Simulation summary

| compound | case | method | remark | result |
|---|---|---|---|---|
| amorphous In-Zn oxide (In:Zn = 1:2) | O atom (bonded to 2 In and 2 Zn at 1.92 to 2.21 Å), defect-free, quenched sample 7 | LAK on r²SCAN geometries | such values missed their lab check; a learned potential made the glass | ¹⁷O QCC (C_Q) -1.33 MHz |
| alpha-quartz GeO$_2$ | nitrogen–hydrogen defect pair (N$_\text{O}$–H$_\text{i}$), charge +1, spin 1/2, about C1 symmetry, nucleus: O with 2 Ge at 1.73 to 1.75 Å, 2.77 Å from the atom with the most spin | HSE | - | principal component of A(¹⁷O) with the smallest absolute value -0.19 MHz; intermediate-magnitude principal value of the ¹⁷O hyperfine tensor -0.45 MHz; ¹⁷O A-tensor eigenvalue of largest magnitude -14.4 MHz; core correction A$_{1c}$ to the ¹⁷O Fermi-contact hyperfine coupling 3.44 MHz |